Computed values

formula; symmetry; system; theory; remark; result
InPt₄Eu; F-43m, cubic; -; r²SCAN; -; "mean Bader effective charge QB of Eu 1.43 e; mean Bader effective charge QB of Pt -0.54 e; mean Bader effective charge QB of In 0.73 e"
HfCrAgSe₄; Imma, orthorhombic; -; r²SCAN; -; "electron effective mass for density of states calculations 0.83 m_0; effective density of states in the conduction band at 300 K 1.9e+19 per cm³; energy separation to the next conduction band of the same spin 0.01 eV; hole effective mass mp* 0.62 m_0; DOS effective mass m*_DOS (holes) 1.1 m_0; effective density of states for holes at T = 300 K 2.8e+19 per cm³"
Ti3NbIn2C2; P3m1; -; r²SCAN; metallic, and in good metals electrons carry most of the heat; "bulk-to-shear modulus ratio 1.39; longitudinal speed of sound 6.57 km/s; shear sound velocity 3.98 km/s; mean acoustic wave velocity 4.40 km/s; TD 529 K; minimum phonon thermal conductivity 1.3 W/m·K"
Ni₃Ti₄; R-3, rhombohedral; -; r²SCAN; -; "mean atoms-in-molecules (AIM) basin volume for Ti 11.2 Å3; mean atoms-in-molecules (AIM) basin volume for Ni 17.3 Å3"
Zr6NiAl2; P-62m; -; r²SCAN; -; "dNN(Zr–Ni) 2.62 Å; dNN(Zr–Al) 2.94 Å"
NpAs2; P4/nmm; 237Np Mössbauer spectrum; r²SCAN; -; isomer shift (IS) at the Np site relative to NpAl₂ 4 mm/s
ZnScY₂; Imm2, orthorhombic; -; r²SCAN; -; "interband ε2 at 0.5 eV 68; interband ε2 at 0.75 eV 48; interband ε2 at 1 eV 31; interband ε2 at 1.25 eV 20; interband ε2 at 1.5 eV 18; interband ε2 at 2 eV 16"
Li₂CrAsO₇C; P2₁/m, monoclinic; -; HSE06; -; theoretical smallest direct gap 4.91 eV
C₁₄H₈CuF₄N₄O₄; P-1, triclinic; -; r2SCAN+rVV10; -; effective mass of electrons 17.00 m_0
Ba2CuMn(P2O7)2; P1; -; r2SCAN+U shifted to the HSE06 gap; -; "refractive index n (λ → ∞) 1.68; high-frequency dielectric constant ε∞ 2.81; real part of the complex refractive index at 589 nm 1.70; long-wavelength refractive-index anisotropy 0.064; 589 nm birefringence 0.079; direct optical absorption onset E_onset at 1 μm⁻¹ 2.63 eV"
BiSn₆Ir₅; I4mm, tetragonal; -; r²SCAN; -; "mean Bader effective charge QB of Ir -1.03 e; mean Bader effective charge QB of Sn 0.78 e; mean Bader effective charge QB of Bi 0.46 e"
Ru₂SrBP; I4mm, tetragonal; -; r²SCAN; -; "Ru 4d electron count per atom (filled states) 7.5; occupied Ru 4d band center relative to the Fermi level -2.97 eV; B 2p electron count per atom (filled states) 2.4; occupied B 2p band center relative to the Fermi level -3.49 eV; P 3p electron count per atom (filled states) 3.6; occupied P 3p band center relative to the Fermi level -4.62 eV"
Mg₃CaSr₄; Pmmm, orthorhombic; -; r²SCAN; -; "elastic stiffness C44 2.7 GPa; elastic stiffness C55 16.5 GPa; elastic stiffness C66 15.4 GPa"
Cs3EuF6; R-3m; -; r2SCAN shifted to the HSE06 gap; -; "direct optical absorption onset E_onset at 1 μm⁻¹ 5.22 eV; theoretical absorption onset energy minus bandgap 0.02 eV; direct optical absorption onset E_onset at 10 μm⁻¹ 7.31 eV; coefficient of direct absorption for 589 nm light 0.00 per μm; ideal solar cell efficiency for a 0.5 μm thick absorber with direct absorption only 0.0 %"
Zr₄Sb₃; I-43d, cubic; -; r²SCAN; -; "mean atoms-in-molecules (AIM) basin volume for Zr 17.2 Å3; mean atoms-in-molecules (AIM) basin volume for Sb 30.9 Å3"
Mg2Co3Ni; R-3m; -; r²SCAN; -; "width of the hyperbolic frequency range 0.00 eV; average imaginary part of the interband relative permittivity (800–2500 nm) 41"